hexagonal GaN, Zn_{Ga}-Zn_{Ga} pair, charge -1, spin 1/2, about Cs symmetry, nucleus: Ga with 4 N at 1.92 to 1.95 Å, 3.7 Å from the atom with the most spin, mean of 2 alike | DFT-HSE06 (remark: the isotropic part lacks core polarization) | isotropic ⁶⁹Ga hyperfine coupling a -17.4 MHz | axial ⁶⁹Ga hyperfine coupling b (A∥ = a + 2b) 0.36 MHz